Computed values

Q: What does DD-PBE0 on HSE06 geometries give for the complex formed by an O-on-C substitution and a vacancy on the C sublattice (OC–VC) in 4H-silicon carbide (P6₃mc) (4H polytype, charge -1, spin 1/2, on the hexagonal site of C and the quasi-cubic site of C, about Cs symmetry, nucleus: Si with 3 C at 1.90 to 1.97 Å and 1 Si at 2.42 Å, 2.42 Å from the atom with the most spin, mean of 2 alike) (remark: the isotropic part lacks core polarization)?
A: The A_iso(²⁹Si) is -87.3 MHz and the ²⁹Si dipolar hyperfine coupling T (A∥ = a_iso + 2T) is -9.57 MHz.

Task: estimate the DD-PBE0 on HSE06 geometries result for the complex formed by a P-on-Si substitution and an O self-interstitial (P_Si–Oᵢ) in quartz (silica) (P3₂21) (charge 0, spin 1/2, about C2 symmetry, nucleus: Si with 4 O at 1.61 to 1.62 Å, 3.26 Å from the atom with the most spin, mean of 2 alike) (remark: the isotropic part lacks core polarization).
Answer: A_iso(²⁹Si) -0.01 MHz and ²⁹Si dipolar hyperfine coupling T (A∥ = a_iso + 2T) -0.38 MHz

Task: estimate the PBEsol on HSE06 geometries result for Mn on Si's site in diamond cubic Si (Fd-3m) (charge +1, spin 1, about Td symmetry, nucleus: Si with 4 Si at 2.35 to 2.36 Å, 3.88 Å from the atom with the most spin, mean of 12 alike) (remark: may be spin-contaminated; the isotropic part lacks core polarization).
Answer: A_iso(²⁹Si) -6.16 MHz and ²⁹Si dipolar hyperfine coupling T (A∥ = a_iso + 2T) 0.24 MHz

Q: What does PBEsol on HSE06 geometries give for a P-on-Si substitution (PSi) in β-silicon nitride (charge 0, spin 1/2, about C1 symmetry, nucleus: Si with 4 N at 1.73 to 1.79 Å, 2.59 Å from the atom with the most spin) (remark: this charge is never the stable one; the isotropic part lacks core polarization)?
A: The A_iso(²⁹Si) is -6.38 MHz and the ²⁹Si dipolar hyperfine coupling T (A∥ = a_iso + 2T) is -8.99 MHz.

Task: estimate the r2SCAN on HSE06 geometries result for a Ti-on-Si substitution (TiSi) in sinoite (disilicon dinitride oxide) (charge -1, spin 1/2, about C1 symmetry, nucleus: Si with 1 O at 1.63 Å and 3 N at 1.67 to 1.74 Å, 3.23 Å from the atom with the most spin) (remark: the isotropic part lacks core polarization).
Answer: A_iso(²⁹Si) -39.9 MHz and ²⁹Si dipolar hyperfine coupling T (A∥ = a_iso + 2T) -1.61 MHz